Simulation summary

- cubic perovskite STO, Pmmm prior to relaxation: r2SCAN meta-GGA (remark: doubtful: it includes the strain energy of another functional's geometry) ΔE relative to P4mm 0.07 meV/atom
- VNbSe$_4$ (Cmmm, orthorhombic), biaxial ε$_∥$ = -2%, (001) plane: DFT-LDA total magnetic moment per atom 0.0 μB/atom
- Zn3S2Se (P3m1): DFT (PBE) C33 122.0 GPa, C44 26.64 GPa, Poisson's ratio (Voigt–Reuss–Hill average) 0.294, longitudinal acoustic velocity (polycrystalline average) 4.896 km/s, S-wave velocity of the polycrystalline material 2.642 km/s, Debye temperature from elastic wave velocities 316.8 K
- InGaAs$_2$ (P3m1, trigonal), external pressure of 6 GPa: PW91 (remark: doubtful: so small a gap may close between the k-points) calculated E$_g$ 0.0 eV [observed: Ga0.5In0.5As (alloy, F-43m) at ambient pressure: band gap = 0.75 eV]